Computed values

Crystal; Case; Theory; Remark; O 1s chemical shift in binding energy, referenced to the average of all O sites in the defect-free film [eV]
low-density amorphous InGaZnO4 (4.75 g/cm³); O atom (neighbours Ga at 1.84 Å (which has 4 O), In at 2.08 Å (5 O), In at 2.13 Å (5 O)), defect-free, quenched sample 4; LAK ΔSCF on r²SCAN geometries; "not checked against measurements; a learned potential made the glass"; -0.16